When Ge (Fd-3m) with V on 3.12% of the Ge sites (1.4×10²¹ cm⁻³) (periodic array of neutral dopants, at the undoped r2SCAN lattice, no spin-orbit coupling, conduction band edge taken at L) is calculated with LAK on r2SCAN geometries (remark: not checked against measurements), the mean position of the minority-spin V d resonance in the conduction band with respect to the valence band top is 2.38 eV, the E_min − E_VBM of the minority-spin V d level in the conduction band is 1.37 eV, the maximum energy of the minority-spin V d level within the conduction band above the VBM is 3.70 eV, the occupancy of the minority-spin V d level in the conduction band is 0.0 % and the share on V of the minority-spin V d level in the conduction band is 37 %.
We ran r2SCAN on ZnO (hexagonal, P63mc) with 2.78% V occupancy on the Zn site (1.2×10²¹ cm⁻³) (without spin-orbit coupling, periodic arrangement of neutral dopant atoms, undoped bulk r2SCAN cell dimensions) (remark: not checked against measurements) and found that its mean position of the minority-spin V d resonance in the conduction band with respect to the valence band top is 4.64 eV, its E_min − E_VBM of the minority-spin V d level in the conduction band is 4.11 eV, its maximum energy of the minority-spin V d level within the conduction band above the VBM is 5.13 eV, its occupancy of the minority-spin V d level in the conduction band is 0.0 % and its share on V of the minority-spin V d level in the conduction band is 64 %.